Computed values

gas-phase protolysis Si(CH3)(N(CH3)2)(NH2)2 + NH3 → Si(N(CH3)2)(NH2)3 + CH4 | ωB97X-D3(BJ) | activation entropy at 298 K and 1 bar (from separated reactants, singlet path) -166.4 J/(mol K) | zero-point contribution to the activation enthalpy (from separated reactants, singlet path) -0.5 kJ/mol
titanium disilicide (Cmcm, no. 63), niobium diffusion by exchange with a vacancy, Ti-site substitution plus Ti vacancy, a < c < b cell convention | DFT (r2SCAN) (remark: not checked against measurements) | solute-vacancy binding energy (positive if they attract) 0.15 eV
amorphous InGaZnO_x (In/Ga/Zn molar ratio 3/2/1), O atom (bonded to 2 In and 2 Zn; 2.52 Å from the defect) at an O vacancy holding one H (charge -1; as H on metal; the missing O was bonded to 1 In, 1 Ga and 2 Zn; nearest metals Ga at 1.8 Å, Zn at 2.1 Å, In at 2.4 Å, Zn at 2.7 Å and Ga at 3.2 Å) | DFT (r2SCAN) (remark: such values missed their lab check; a learned potential made the glass; it may ionize in a larger cell; metals trap two of the electrons, and in HSE06 such forms are almost never as stable as charge +1) | quadrupole coupling C_Q of ¹⁷O 1.74 MHz | field-gradient asymmetry η 0.33
diamond cubic silicon (Fd-3m, no. 227), Cr_Si | hybrid DFT (HSE06) (remark: may be too deep; unreliable, as a larger cell changes the relaxation energy greatly; this method missed its lab check on levels) | relaxation energy (hole capture at charge -1) 0.18 eV
α-cristobalite SiO2(101) surface with 4.9 single silanol groups per nm², band of the Mo-O stretch of O bonded to Mo and Si (mixed with the Si-O stretch of O bonded to Mo and Si; bend of OH bonded to Si; one mode per cell) at the reacting site after the step O-H* + MoCl5 → O-MoCl4* + HCl, cell covering 1.6 square nanometres | r2SCAN+rVV10 (remark: not checked against measurements; the product may have lower forms) | infrared intensity (per cell, field normal to the surface) 350 km/mol
carbon (Fd-3m, no. 227), As_C-Be_C, charge 0, spin 1/2, about C3v symmetry, nucleus: C with 4 C at 1.53 to 1.54 Å, 4.91 Å from the atom with the most spin, mean of 3 alike | PBEsol on HSE06 geometries | isotropic ¹³C hyperfine coupling a 12.9 MHz | axial ¹³C hyperfine coupling b (A∥ = a + 2b) 2.15 MHz | net spin on the atom (in its Voronoi cell) 0.017 electrons
initially bare rutile SnO2(110), after replacing 1.6 O per nm² by S, reaction O(surface) + H2S(g) → S(surface) + H2O(g), simulation cell with a 1.29 nm² cross-section parallel to the surface | rev-vdW-DF2//r2SCAN+rVV10 (remark: not checked against measurements; sensitive to the slab's thickness) | mean reaction energy (from zero up to this coverage) -0.66 eV | mean reaction energy (from 0.8 per nm² up to this coverage) -0.63 eV
zinc-blende SiGe, P_Ge-P_Si, an ordered alloy, charge +1, spin 1/2, about C3v symmetry, nucleus: Ge with 4 Si at 2.40 Å, 6.19 Å from the atom with the most spin, mean of 3 alike | hybrid DFT (HSE06) (remark: rough, as it's sensitive to the k-mesh; the isotropic part lacks core polarization) | principal ⁷³Ge hyperfine value (smallest in size) -8.69 MHz | principal ⁷³Ge hyperfine value (middle in size) -9.07 MHz | principal ⁷³Ge hyperfine value (largest in size) -11.0 MHz
ZrCp(NMe2)3 adsorbed on hydroxylated wurtzite ZnO(0001), with 5.6 bridging OH per nm², molecularly adsorbed at 0.92 per nm² | r2SCAN+rVV10 (remark: partly dissociated, with a bond stretched by over 18%; the slab has an unscreened polarization field; a bond of the surface opens) | net Bader charge on the adsorbate 0.05 e | vacuum level shift on adsorption 1.60 eV
HCOOH* dissociation into HCO* and OH* on Mo(110) with 1.8 preadsorbed CH2CHCHCH2 per nm², 1.12 nm² of surface per periodic cell | r2SCAN+rVV10//rev-vdW-DF2 (remark: not checked against measurements; the layer has a lower arrangement that the search missed) | reaction energy (each species adsorbed separately) -1.69 eV
monoclinic zirconia (P2_1/c, no. 14), Rh_Zr | r2SCAN with HSE06 band edges (remark: less sure for a partly filled d or f shell; a charge may not be stable; an unsure finite-size correction; the host's gap may be too narrow) | transition level above valence band (-3/-5) 5.06 eV | transition level below conduction band (-3/-5) 0.15 eV
ZnO (wurtzite), Li content 16.7% and Ga content 16.7% of cation sites, zero pressure, one Zn32Li8Ga8O48 SQS | r2SCAN+rVV10 (remark: not checked against measurements) | electromechanical coupling kt² 10.5 %
intermediate in the gas-phase ligand-exchange reaction MoH(O)2Br + BH3 → MoH2(O)2 + BH2Br, singlet, whose only reacting bonds are the old Mo-Br and the new Mo-H, off the path | ωB97X-D3(BJ) | entropy at 298 K and 1 bar relative to the separated reactants -132.5 J/(mol K) | O-B distance (additional bond between the two reactants) 1.35 Å | O-B Mayer bond order (additional bond between the two reactants) 1.15 | total Hirshfeld charge on the first reactant's atoms -0.06 e
gas-phase ion-pair formation e⁻ + B(iPr)3 → B(iPr)2⁺ + iPr⁻ + e⁻ | B2GP-PLYP-D3(BJ)//ωB97X-D3(BJ) (remark: not checked against measurements) | thermochemical threshold energy at 0 K 10.01 eV
monoclinic hafnium oxide, Si_Hf-Sn_Hf, charge -1, spin 1/2, about C1 symmetry, nucleus: Hf with 7 O at 2.05 to 2.26 Å, 4.02 Å from the atom with the most spin | DD-PBE0 on HSE06 geometries (remark: this charge is never the stable one; the isotropic part lacks core polarization) | isotropic ¹⁷⁷Hf hyperfine coupling a 10.3 MHz | axial ¹⁷⁷Hf hyperfine coupling b (A∥ = a + 2b) 1.21 MHz
zirconium silicate (I4_1/amd, no. 141), F_O-V_O, most favourable atomic arrangement for each defect charge | DFT (r2SCAN) (remark: its two charges lie on unlike sites or axes; not checked against measurements) | transition level above valence band (+1/-1) 4.59 eV | pressure coefficient of the transition level's height above the valence band (+1/-1) 8 meV/GPa | pressure coefficient of the transition level's depth below the conduction band (+1/-1) 19 meV/GPa
Si32C16O48H32 model of organosilicate glass (SiCOH) in which one bridge in four is CH2, reaction Si-O + CH3OH → Si-OCH3 + H-O of one molecule with one Si-O bond, at one 1.64 Å bond picked for a low product, with the attacked Si bonded to 3 O and 1 C, and the leaving O to 2 Si at an angle of 135° to the bond, in the product | r2SCAN+rVV10 (remark: the glass is a bond-switching model) | distance from the attacked Si to the leaving O 3.78 Å | distance from the attacked Si to the molecule's O 1.64 Å | distance from the molecule's O to the transferred H 1.79 Å | distance from the leaving O to the transferred H 0.97 Å
P-site vacancy close to the HfO2/InP(001) interface (In-terminated substrate), depth 8.0 Å into InP from interface 1 (top cation-terminated InP(001)/HfO2 interface), bonded to 4 In | hybrid DFT (HSE06) (remark: one site in one model; a metastable level; not converged with the cell's size; this method missed its lab check; includes rebonding) | vertical level above valence band of InP (charge +1 to 0) 1.66 eV | relaxation energy after the vertical transition (charge +1 to 0) 0.49 eV | vertical level above valence band of InP (charge 0 to +1) 0.72 eV | relaxation energy after the vertical transition (charge 0 to +1) 0.46 eV | mass-weighted displacement ΔQ between the charge states (+1/0) 9.8 amu^½ Å
SiC (F-43m), interstitial B at the Si core of the Lomer edge dislocation, Burgers vector 1/2⟨110⟩, line along ⟨110⟩, glide plane (001), core structure: 5/7 ring, one defect per 12.3 Å of line | dielectric-dependent r2SCAN hybrid on r2SCAN geometries (remark: the same calculation in r2SCAN missed its lab check in Si; the crystal between the cell's cores is strongly sheared) | binding energy to the dislocation (positive if they attract, Fermi level at mid-gap, charge +1 at the core and +3 in the bulk) 4.13 eV
the aqueous cleavage of the Ge-O bond of Ge(SiH3)3-OH (a cluster model of SiGe) by F⁻, 3 further explicit waters, etchant at 1 mol/L, associative path | LC-ωPBE-D3(BJ)/SMD//B3LYP-D4 (remark: this method missed its lab check; in ωB97M-V/SMD it lies below a neighboring minimum, so is no barrier from that side) | Gibbs energy of the second transition state relative to the separated reactants (H transfer, 25 °C) 72.2 kJ/mol | Gibbs energy of the third transition state relative to the separated reactants (Ge-O breaks and H transfer, 25 °C) 85.2 kJ/mol
low-density a-InGaZnO4 (5.53 g/cm³) with interstitial H, 168-atom model no. 8 | HSE06 (relaxed in HSE06) + transition-state theory with r2SCAN prefactors (remark: a learned potential made the glass; the activation energy is too high, to judge by measurements) | log10 of the defect's diffusivity in cm²/s (at 100 °C, Fermi level at the conduction band minimum, with trapping at charge -1) -18.8 | log10 of the defect's diffusivity in cm²/s (at 200 °C, Fermi level at the conduction band minimum, with trapping at charge -1) -15.0 | log10 of the defect's diffusivity in cm²/s (at 300 °C, Fermi level at the conduction band minimum, with trapping at charge -1) -12.6 | log10 of the defect's diffusivity in cm²/s (at 400 °C, Fermi level at the conduction band minimum, with trapping at charge -1) -10.9
HZO (Pc, no. 7), Al_Zr-Sc_Hf, polar orthorhombic phase, Hf and Zr in alternate (001) planes, charge -1, spin 1/2, about C1 symmetry, nucleus: Sc with 7 O at 2.04 to 2.41 Å, part of the defect, 2.41 Å from the atom with the most spin | hybrid DFT (HSE06) (remark: transition-metal guests' couplings missed their lab check; this charge is never the stable one) | principal ⁴⁵Sc hyperfine value (smallest in size) -2.95 MHz | principal ⁴⁵Sc hyperfine value (middle in size) -5.68 MHz | principal ⁴⁵Sc hyperfine value (largest in size) -5.88 MHz | core-polarization part of the isotropic ⁴⁵Sc hyperfine coupling 0.62 MHz
the aqueous cleavage of the Si-N bond of Si(NHSiH3)2F-NHSiH3 (a cluster model of silicon nitride) by HF with H3PO4, 3 further explicit waters, etchant at 1 mol/L, its parts already together, associative path | ωB97M-V/C-PCM//B3LYP-D4 (remark: this method missed its lab check; another of the molecules may react from a side branch more easily; rough, as its top isn't a saddle; ωB97M-V's Si-N barriers are far below those from measured etch rates) | Gibbs energy barrier at 25 °C (largest rise from the reactants or any minimum reached first) 48.8 kJ/mol | log10 of the Eyring rate per bond in s⁻¹ (25 °C, 1 mol/L of preassociated etchant) 4.2
zinc-blende boron nitride, C_B-Mg_B, most favourable atomic arrangement for each defect charge | hybrid DFT (HSE06) (remark: a charge isn't stable at this strain; not checked against measurements) | change in formation energy at -2% biaxial strain in the (001) plane in the most favourable orientation (charge -2, Fermi level at the valence band top) 778 meV
In-Ga-O in the amorphous phase (In:Ga at. ratio 3:1), O atom (bonded to 3 In and 1 Ga; 3.26 Å from the defect) at an O vacancy (charge 0; the missing O was bonded to 4 In; nearest metals In at 1.8 Å, In at 2.0 Å, In at 2.4 Å, In at 2.6 Å and In at 3.3 Å) | DFT (r2SCAN) (remark: such values missed their lab check; a learned potential made the glass; it may ionize in a larger cell) | quadrupole coupling C_Q of ¹⁷O 1.34 MHz | field-gradient asymmetry η 0.26
surface-hydroxylated α-Al2O3(1-102) with both non-bridging (4.1 nm⁻²) and bridging (4.1 nm⁻²) OH, band of the O-H stretch of OH bonded to Al (one mode per cell) at the reacting site before the step O-H* + SiMe3(NMe2) → O-SiMe3* + HNMe2, cell covering 1.2 square nanometres | r2SCAN+rVV10 | mean length of the stretching bonds 0.958 Å | Cartesian force constant between the bond's two atoms (along the bond) 51.0 eV/Å²
MgZnO2 (Pmc2_1, no. 26), Ru_i, chemically ordered alloy, growth conditions giving the lowest formation energy, Δμ(Ru) = 0 eV with respect to elemental Ru | r2SCAN with HSE06 band edges (remark: a lower state may be missing; the defect may not keep this charge in a larger cell; an unsure finite-size correction; not checked against measurements) | formation energy with Fermi level at valence band top (charge +5) -0.72 eV
elementary step N2* → 2 N* on RuAl(110) with mixed Al/Ru termination | RPBE//rev-vdW-DF2 (remark: not checked against measurements) | reaction energy (each species adsorbed separately) -0.40 eV
aqueous SiF3-CH2CH2SiH3 + OH⁻ reaction (Si-C bond broken, SiC or SiCO cluster model), 1 M etchant, 3 more waters treated explicitly, associative channel | ωB97M-V/SMD//B3LYP-D4 (remark: this method missed its lab check; no saddle was found, so a constrained structure stands in for it) | Gibbs energy of the first transition state relative to the separated reactants (Si-O forms and H transfer, 25 °C) 35.6 kJ/mol
an SnS-type monolayer of PbGeS2 (Ge and S above, Pb and S below), in a form with the polar displacement turned along the zigzag axis, on the polar form's lattice | r2SCAN+rVV10 (remark: not checked against measurements) | energy relative to the polar form 208.79 meV per 4-atom cell
V_O–H complex near the a-HfO2/a-Al2O3 interface, 0.1 Å from interface 1 on the amorphous Al2O3 side | DFT (r2SCAN) (remark: one site in one model; a metastable level in HSE06; the glass itself may hold the carrier; the passivant doesn't stay bonded at the defect; its depth differs with its charge; the same calculation in HSE06 missed its lab check) | transition level above valence band of amorphous HfO2 (+3/+2) 4.01 eV
Ni2Al3 (P-3m1, no. 164), hafnium diffusion by exchange with a vacancy, starting pair Hf_Ni–V_Ni, lowest pair with Hf at Al's site, elemental or spontaneous-vacancy rich limits, no competing compounds | RPBE on r2SCAN geometries (remark: the same calculation in r2SCAN missed its lab check; may not be converged with the cell's size; an upper bound; diffusion in real samples may be far faster) | activation energy of diffusion with equilibrium vacancies (Ni-rich) 2.49 eV | activation energy of diffusion with equilibrium vacancies (Al-rich) 1.01 eV